Calculated properties

2H-YCuO2 (P63/mmc), Ta_Y, substitution level 1/8; r2SCAN+rVV10 (remark: doubtful: the moment doesn't fit the electron count, so bands are partly filled on this k-mesh); net spin moment of the cell: 1 μB; largest spin moment on one atom: 0.438 μB
A15 Nb3Rh, Mo_Rh, substitution level 1/8; vdW-DF-cx; density of states within about 0.4 eV of the Fermi level: 0.900 states/eV per atom
SrMnGa2Ge (P2/m), Si_Ga, substitution level 1/12; PBEsol+DMFT (remark: doubtful: the result may owe much to the strain of another method's geometry); largest lasting moment of a d shell in the paramagnet: 1.460 μB; largest instantaneous moment of a d shell: 2.337 μB
SnGe2Se6 (C2/c); M06-SX; calculated band gap: 2.47 eV
UNi4Zn (F-43m), Cu_Ni, substitution level 1/16; DFT (PBEsol); density of states within about 0.4 eV of the Fermi level: 1.434 states/eV per atom
CaBi2F8, (100) film, about 8 Å thick (on the ordered crystal's own axes); DFT (r2SCAN); electron affinity: 3.62 eV
BaCaCdAs2 (Cmc21), (010) surface, 8.8 Å film; BLYP (remark: doubtful: it includes the strain energy of another functional's geometry); surface energy: 0.50 J/m²
In6P2As3Sb (C2); MGGAC; calculated widest gap near the Fermi level: 1.049 eV; calculated gap between filled and empty levels: 1.049 eV
LiMgPdSn-type CrFeCoGa, Mo_Cr, substitution level 1/8; DFT (PBEsol); substitution energy: 0.02 eV
B2CV6 (R-3); hybrid DFT (HSE06) (remark: doubtful: it includes the strain energy of another functional's geometry); formation energy: -0.42 eV per atom
Pd4GeSe8 (R-3m), neutral V_Pd (site 2 of 2), calculated in a cell of 26 atoms; DFT (r2SCAN); mean outward shift of the defect site's first shell of neighbours: 0.052 Å; largest shift of a host atom: 0.809 Å
lacunar spinel Mo4GaS8 (F-43m), W_Mo, 25% W-doped; optB88-vdW; density of states within about 0.4 eV of the Fermi level: 0.530 states/eV per atom
Ba2OHI (C2/m), (100) surface plane, thickness t = 6.1 Å; hybrid DFT (HSE06); electron affinity: 1.48 eV
CaZn2GaAl (I-4m2), (100) surface plane, thickness t = 6.1 Å; DFT (LDA); density of states within about 0.2 eV of the Fermi level: 0.574 states/eV per atom
Ba4AgIn (P4/mmm), Pb_Ag, substitution level 1/4; DFT (PBEsol); density of states within about 0.4 eV of the Fermi level: 0.935 states/eV per atom
Ba2Sr3Ca4 (C2/m), (100) surface, 8.3 Å film; hybrid DFT (HSE06); density of states within about 0.2 eV of the Fermi level: 1.165 states/eV per atom